Simulation summary

With PBEsol, we obtain for Hf3SnO8 [C2/c, no. 15] (remark: doubtful: it includes the strain energy of another functional's geometry) a ΔE_f of -3.14 eV per atom.

With PBE+D3(BJ), we obtain for In3GaSe3S [P3m1, no. 156] ((0001) biaxial strain, ε = -1.2%) an atomic volume of 26.8 Å^3/atom.

Calculations on CdHg4ZnTe6 [Cm, no. 8] with Stillinger-Weber (force field) yield an atomic volume of 32.8 Å^3/atom.

Calculations on kochkarite (PbBi4Te7) [P-3m1, no. 164] ((0001) biaxial strain, ε = +0.75%) with PBE+D3(BJ) yield an out-of-plane strain ε_⊥ for the (0001) orientation of -0.813 %.

Calculations on Ti3NbC4 [P-43m, no. 215] with LDA yield an atomic volume of 12.8 Å^3/atom.

With PBEsol, we obtain for Ti5Nb [Pmm2, no. 25] ((001) biaxial strain, ε = -1%) an atomic volume of 16.5 Å^3/atom.

Calculations on TaSi3C4 [P3m1, no. 156] with PW91 yield a near-Fermi-level density of states (DOS, window half-width ≈ 0.4 eV) of 0.159 states/eV per atom.

Calculations on CdHgTe2 [P3m1, no. 156] (under uniaxial strain of -3% in the [11-20] direction) with PET-OMAD-S (machine-learned potential) (remark: without LO-TO splitting) yield an ω_max(Γ) of 147 cm^-1.

Calculations on GaAlN2 [Pmn21, no. 31] (+3% biaxial strain in (100), no Poisson relaxation) with PW91 yield a m_e* of 0.23 m₀.

Calculations on Hf4Ni7Ge6 [Im-3m] (+1.6% uniaxial strain along [001], other dimensions held) with MACE-MPA-0 (machine-learned potential) yield an energy relative to the unstrained structure of 2.966 meV/atom and a uniaxial tensile stress (negative in compression) of 4.017 GPa.

Calculations on Li2CuS2 [I-4, no. 82] with PBE yield an atomic volume of 17.0 Å^3/atom.

With PET-OMat-S (machine-learned potential), we obtain for SnSi5N8 [R-3m, no. 166] a G_H of 205.2 GPa, a modulus of elasticity (Hill average) of 484.5 GPa, a single-crystal elastic constant C11 of 560.1 GPa, a single-crystal elastic constant C12 of 124.7 GPa, a single-crystal elastic constant C13 of 83.95 GPa and a single-crystal elastic constant C33 of 569.5 GPa.